Calculated properties

When SrCoS2O8 (C2/m) is calculated with HISS, the largest on-site spin moment is 2.732 μ_B.

When FrMnBr2Cl (Cmcm) is calculated with r2SCAN+rVV10 (remark: not the ground state), the largest on-site spin moment is 4.535 μ_B and the alloy formation enthalpy from the P63/mmc parent compounds FrMnCl3 and FrMnBr3 is 3.076 meV/atom.

When CuAgSe4O10 (P-1) is calculated with r2SCAN+D3(BJ), the largest on-site spin moment is 0.610 μ_B.

We ran GGA-PBEsol on FeAuF6 (R-3) (+1.6% biaxial strain in the (10-10) plane) and found that its largest on-site spin moment is 3.468 μ_B, its total energy per atom referenced to zero strain is 1.135 meV/atom and its direction-averaged in-plane stress σ_ip (positive for tension) is 0.773 GPa.

We ran PBEsol+SOC on Sr2CrTaO6 (I4/m) (remark: not the ground state) and found that its largest on-site spin moment is 2.660 μ_B and its largest single-atom μ_orb (magnitude) is 0.047 μ_B.

We ran LDA on FeRhF6 (R-3) and found that its largest on-site spin moment is 3.902 μ_B.

Measurements on unstrained Ni2GeO4 (cubic, Fd-3m) find an ordered moment of 2.2 μB (for Ni, 4.2 K). We ran GGA-PBEsol on spinel nickel orthogermanate (-2% biaxial strain in the (001) plane) and found that its largest on-site spin moment is 1.557 μ_B, its total energy per atom referenced to zero strain is 7.697 meV/atom and its direction-averaged in-plane stress σ_ip (positive for tension) is -6.436 GPa.

When ZrVI6 (P-31m) is calculated with LDA (remark: not the ground state), the largest on-site spin moment is 2.025 μ_B, the Voigt–Reuss–Hill shear modulus is 9.12 GPa, the Young's modulus E in the Hill approximation is 22.76 GPa, the stiffness matrix element C11 is 24.83 GPa, the stiffness matrix element C12 is 7.15 GPa and the stiffness matrix element C13 is 6.50 GPa.

We ran r2SCAN+SOC on MgRhF6 (R-3) and found that its largest on-site spin moment is 0.688 μ_B and its largest single-atom μ_orb (magnitude) is 0.017 μ_B.

We ran mTASK on Mg3VO4 (P2/c) (-3.6% biaxial strain in the (100) plane, other dimensions held) and found that its largest on-site spin moment is 2.650 μ_B.

When cobalt(II) pyroarsenate (C2/m) (at 15 GPa) is calculated with mBEEF (remark: doubtful: the cell isn't fully relaxed), the largest on-site spin moment is 2.687 μ_B.

We ran TPSSh on InGeCrF6 (P3) and found that its largest on-site spin moment is 2.846 μ_B.